compound & space group & method & result \\
\hline
Sc4Rh2PdCu & R-3m & r²SCAN & mean Sc Bader volume 10.6 Å^3; mean Rh Bader volume 25.5 Å^3; mean Pd Bader volume 23.2 Å^3; mean Cu Bader volume 19.2 Å^3 \\
YRh2Ir3 & P6/mmm & r²SCAN & optical reflectivity R at 450 nm 60 %; optical reflectivity R at 550 nm 66 %; optical reflectivity R at 633 nm 67 %; optical reflectivity R at 650 nm 68 % \\
Ca₃Zn₃In₈ & Immm & r²SCAN & mean Ca Bader volume 15.4 Å^3; mean Zn Bader volume 18.9 Å^3; mean In Bader volume 28.9 Å^3 \\
PbB₂O₃F₂ & P31m & r²SCAN & C11 239 GPa; C12 57.3 GPa; C13 20.8 GPa; C33 86.7 GPa; C44 38.6 GPa; C15 7.2 GPa \\
Tl₂GeCl₄ & I4/mmm & r²SCAN & r²SCAN bandgap excluding SOC 1.49 eV \\
C₁₅H₁₁F₂NO & P-1 & r²SCAN+rVV10 & energy spacing of the two uppermost valence bands 0.01 eV \\
Ti₂Ru & I4/mmm & r²SCAN & ε1 at 633 nm 14; imaginary permittivity ε″ at 633 nm 35 \\
LaScSn & P4/nmm & r²SCAN & σ_abs/V for a small spherical nanoparticle in water at λ = 400–700 nm 15 μm²/μm³; σ_abs/V for a small spherical nanoparticle in water at λ = 700–1350 nm 5.0 μm²/μm³ \\